| compound | symmetry | case | method | lowest optical phonon at the zone centre (negative if imaginary) [cm⁻¹] |
|---|---|---|---|---|
| ordered Ge0.75Si0.25 | #11 | +2% biaxial strain in the (001) plane, other dimensions held | CHGNet 0.3.0 (machine-learned potential) | 31.64 |